DFT results

| Formula | Space group | Functional | Griffith toughness by the RPA [MPa √m] |
|---|---|---|---|
| rock-salt BaO | - | derived from r2SCAN, and from the RPA on the lowest face (on RPBE's orbitals, with r2SCAN's relaxation) | 0.297 |
| PbPo | No. 225 | derived from r2SCAN, and from the RPA on the lowest face (on RPBE's orbitals, with r2SCAN's relaxation) | 0.203 |
| zinc-blende BePo | - | derived from r2SCAN, and from the RPA on the lowest face (on RPBE's orbitals, with r2SCAN's relaxation) | 0.286 |